DFT results

Q: What does DFT (PBEsol) give for ordered Al1.5Ga0.5O3 in Cm (-1.5% biaxial strain in the (010) plane)?
A: The lattice parameter along the a axis is 11.78 Å, the b is 2.983 Å, the c lattice constant is 5.593 Å, the ρ_calc is 4.294 g cm⁻³, the mean nearest-neighbour distance is 1.787 Å and the distance from gallium to the closest atom in its first coordination shell is 1.922 Å.

Task: estimate the MACE-MPA-0 (machine-learned potential) result for rock-salt TiN in Fm-3m.
Answer: G_VRH 163.9 GPa, aggregate Young's modulus Y (VRH) 401.4 GPa, C11 542.7 GPa, C12 92.25 GPa, C44 132.3 GPa and ν (Hill average) 0.224
Experiment gives it a shear modulus of 173 GPa (Brillouin scattering), a Young's modulus of 350 GPa, a C11 of 625 GPa (cubic), a C12 of 171 GPa (cubic), a C44 of 163 GPa (cubic) and a Poisson's ratio of 0.19 (polycrystal, 298 K).

Task: estimate the PBEsol+D3 result for Cd2SSe in P4/mmm.
Answer: volume 20.9 Å3/atom

Task: estimate the PET-OMat-S (machine-learned potential) result for LiSbTe2 in P4/mmm.
Answer: volume 28.6 Å3/atom